{"compound": "rhombohedral lanthanum aluminate", "system": "point defect Hf(Al), charge state +1", "method": "r2SCAN meta-GGA", "remark": "such values missed their lab check, which had only other elements", "La 3d ΔBE (initial state, defective minus perfect crystal, 8-atom average at 3.4 Å from the defect center) [eV]": 0.17, "defect-induced change in the 2p binding energy of one aluminum atom 3.8 Å from the center of the defect (initial-state model, relative to the perfect crystal) [eV]": 0.01, "defect-induced change in the 2p binding energy of one aluminum atom 5.4 Å from the center of the defect (initial-state model, relative to the perfect crystal) [eV]": 0.09}